Computed values

| Compound | System | Theory | Remark | Gibbs energy of reaction at 25 °C [kJ/mol] |
|---|---|---|---|---|
| the aqueous reaction H3PO4 + Si(OH)3(OSi(OH)3) → Si(OH)3(OP(O)(OH)2) + Si(OH)4 | undissociated molecules at 1 mol/L in pure water, no explicit solvent | PBE0-D3(BJ)/SMD//B3LYP-D4 | checked against only a few measurements | 7.2 |